DFT results

Within DD-RSH-CAM, Pd at an interstitial site in beta-MoSi2 (P6222, No. 180) is found to have a distance from the Pd atom to its nearest neighbour, Si (charge 0) of 2.14 Å.